DFT results

[r2SCAN with half a core hole] a-InGaO (In:Ga = 1:5), O atom (neighbours Ga at 1.84 Å (which has 4 O), Ga at 1.84 Å (4 O), In at 2.26 Å (6 O)), melt-quench model no. 3, without defects, 1 eV smearing, energy calibration from the experimental ZnO peak position (remark: not checked against measurements; a learned potential made the glass): X-ray absorption cross-section σ at O K-edge peak 1 of 2 = 1.10 Mb, cross section at the 2nd of 2 maxima in the O K-edge NEXAFS = 1.14 Mb
[r2SCAN with a full core hole] a-GaZnO (Ga:Zn = 1:2), O atom (neighbours Zn at 1.94 Å (which has 3 O), Ga at 1.95 Å (4 O), Zn at 2.02 Å (4 O), Zn at 2.14 Å (5 O); 3.47 Å from the defect) at an O vacancy (charge +2; the missing O was bonded to 1 Ga and 3 Zn; nearest metals Zn at 2.3 Å, Zn at 2.4 Å, Zn at 2.7 Å, Ga at 3.0 Å and Ga at 3.5 Å), broadening of 1 eV, energy axis shifted so the ZnO peak matches experiment (remark: not checked against measurements; a learned potential made the glass): X-ray absorption cross-section σ at O K-edge peak 1 of 4 = 1.08 Mb, cross section at the 2nd of 4 maxima in the O K-edge NEXAFS = 1.07 Mb, O K-edge XANES intensity at the top of peak 3 of 4 (as a cross section) = 0.87 Mb, O K-edge absorption cross section at the 4th of 4 peaks = 0.45 Mb
[LAK with a full core hole on r2SCAN geometries] a-InGaO (In:Ga = 2:1), O atom (neighbours Ga at 1.88 Å (which has 5 O), In at 2.03 Å (4 O), In at 2.28 Å (6 O), In at 2.31 Å (6 O); 3.87 Å from the defect) at an O vacancy (charge +2; the missing O was bonded to 2 In and 1 Ga; nearest metals Ga at 2.0 Å, In at 2.0 Å, In at 2.5 Å, In at 3.4 Å and In at 3.4 Å), broadening of 1 eV, energy axis shifted so the ZnO peak matches experiment (remark: not checked against measurements; a learned potential made the glass): X-ray absorption cross-section σ at O K-edge peak 1 of 4 = 0.76 Mb, cross section at the 2nd of 4 maxima in the O K-edge NEXAFS = 0.68 Mb, O K-edge XANES intensity at the top of peak 3 of 4 (as a cross section) = 0.89 Mb, O K-edge absorption cross section at the 4th of 4 peaks = 0.62 Mb
[r2SCAN with a full core hole] a-InGaZnO (In:Ga:Zn = 2:3:1), O atom (neighbours Ga at 1.84 Å (which has 4 O), In at 2.20 Å (6 O), In at 2.21 Å (5 O)), melt-quench model no. 6, without defects, 1 eV smearing, energy calibration from the experimental ZnO peak position (remark: not checked against measurements; a learned potential made the glass): X-ray absorption cross-section σ at O K-edge peak 1 of 4 = 1.26 Mb, cross section at the 2nd of 4 maxima in the O K-edge NEXAFS = 0.88 Mb, O K-edge XANES intensity at the top of peak 3 of 4 (as a cross section) = 0.52 Mb, O K-edge absorption cross section at the 4th of 4 peaks = 0.38 Mb
[r2SCAN with half a core hole] a-InZnO (In:Zn = 5:1), O atom (neighbours In at 2.07 Å (which has 5 O), In at 2.07 Å (6 O), In at 2.26 Å (6 O), In at 2.48 Å (6 O); 2.74 Å from the defect) at an O vacancy (charge +2; the missing O was bonded to 1 In and 2 Zn; nearest metals In at 2.2 Å, Zn at 2.3 Å, Zn at 2.5 Å, In at 3.2 Å and In at 3.7 Å), broadening of 1 eV, energy axis shifted so the ZnO peak matches experiment (remark: not checked against measurements; a learned potential made the glass): X-ray absorption cross-section σ at O K-edge peak 1 of 3 = 1.09 Mb, cross section at the 2nd of 3 maxima in the O K-edge NEXAFS = 1.04 Mb, O K-edge XANES intensity at the top of peak 3 of 3 (as a cross section) = 0.42 Mb
[LAK with a full core hole on r2SCAN geometries] a-InGaZnO (In:Ga:Zn = 1:1:2), O atom (neighbours Ga at 1.82 Å (which has 4 O), Zn at 1.93 Å (4 O), In at 2.04 Å (5 O)), melt-quench model no. 5, without defects, 1 eV smearing, energy calibration from the experimental ZnO peak position (remark: not checked against measurements; a learned potential made the glass): X-ray absorption cross-section σ at O K-edge peak 1 of 3 = 0.80 Mb, cross section at the 2nd of 3 maxima in the O K-edge NEXAFS = 0.80 Mb, O K-edge XANES intensity at the top of peak 3 of 3 (as a cross section) = 0.76 Mb
[r2SCAN with a full core hole] amorphous In2O3, O atom (neighbours In at 2.07 Å (which has 5 O), In at 2.08 Å (5 O), In at 2.22 Å (6 O)), defect-free, quenched sample 7, 1 eV broadening, energy scale calibrated to ZnO's measured peak (remark: not checked against measurements; a learned potential made the glass): X-ray absorption cross-section σ at O K-edge peak 1 of 2 = 0.90 Mb, cross section at the 2nd of 2 maxima in the O K-edge NEXAFS = 0.90 Mb
[LAK with a full core hole on r2SCAN geometries] a-InZnO (In:Zn = 1:3), O atom (neighbours Zn at 1.96 Å (which has 4 O), Zn at 2.05 Å (4 O), Zn at 2.09 Å (4 O), In at 2.16 Å (6 O)), melt-quench model no. 6, without defects, 1 eV smearing, energy calibration from the experimental ZnO peak position (remark: not checked against measurements; a learned potential made the glass): X-ray absorption cross-section σ at O K-edge peak 1 of 3 = 1.14 Mb, cross section at the 2nd of 3 maxima in the O K-edge NEXAFS = 0.55 Mb, O K-edge XANES intensity at the top of peak 3 of 3 (as a cross section) = 0.49 Mb
[LAK with a full core hole on r2SCAN geometries] a-InGaO (In:Ga = 3:1), mean spectrum of 8 random O atoms, melt-quench model no. 6, without defects, 1 eV smearing, energy calibration from the experimental ZnO peak position (remark: not checked against measurements; a learned potential made the glass): X-ray absorption cross-section σ at O K-edge peak 1 of 2 = 0.89 Mb, cross section at the 2nd of 2 maxima in the O K-edge NEXAFS = 0.69 Mb
[r2SCAN with a full core hole] low-density amorphous InGaZnO₄ (5.53 g/cm³), O atom (neighbours Zn at 1.96 Å (which has 4 O), In at 2.05 Å (6 O), In at 2.07 Å (6 O)), melt-quench model no. 8, without defects, 1 eV smearing, energy calibration from the experimental ZnO peak position (remark: not checked against measurements; a learned potential made the glass): X-ray absorption cross-section σ at O K-edge peak 1 of 3 = 0.96 Mb, cross section at the 2nd of 3 maxima in the O K-edge NEXAFS = 0.78 Mb, O K-edge XANES intensity at the top of peak 3 of 3 (as a cross section) = 0.67 Mb
[r2SCAN with half a core hole] a-InGaZnO (In:Ga:Zn = 4:2:3), O atom (neighbours Ga at 1.96 Å (which has 4 O), Zn at 2.00 Å (4 O), Ga at 2.01 Å (5 O), In at 2.40 Å (6 O)), melt-quench model no. 5, without defects, 1 eV smearing, energy calibration from the experimental ZnO peak position (remark: not checked against measurements; a learned potential made the glass): X-ray absorption cross-section σ at O K-edge peak 1 of 2 = 1.30 Mb, cross section at the 2nd of 2 maxima in the O K-edge NEXAFS = 1.15 Mb
[r2SCAN with half a core hole] amorphous Ga-Zn oxide (Ga:Zn = 5:1), O atom (neighbours Ga at 1.78 Å (which has 4 O), Ga at 1.87 Å (5 O), Ga at 2.09 Å (6 O)), defect-free, quenched sample 7, 1 eV broadening, energy scale calibrated to ZnO's measured peak (remark: not checked against measurements; a learned potential made the glass): X-ray absorption cross-section σ at O K-edge peak 1 of 2 = 1.04 Mb, cross section at the 2nd of 2 maxima in the O K-edge NEXAFS = 1.01 Mb